Calculated properties

ReNb2ZrS8 (#156), +1.6% biaxial strain in the (0001) plane by HSE06+D3(BJ) -> density of states within about 0.4 eV of the Fermi level 0.303 states/eV per atom, spin polarisation near the Fermi level -34.55 %, largest spin moment on one atom 0.536 μB, energy relative to the unstrained cell 7.656 meV/atom, mean in-plane stress, positive in tension 4.050 GPa
MgTa$_{3}$B$_{8}$ (P6/mmm, #191) by HSE06 hybrid DFT -> density of states within about 0.4 eV of the Fermi level 0.205 states/eV per atom
HfMoSn$_{2}$S$_{8}$ (C2/m, #12), at 1 GPa by r2SCAN meta-GGA -> density of states within about 0.4 eV of the Fermi level 0.433 states/eV per atom
Zr4FeCo (I422) by r2SCAN+rVV10 -> density of states within about 0.4 eV of the Fermi level 0.946 states/eV per atom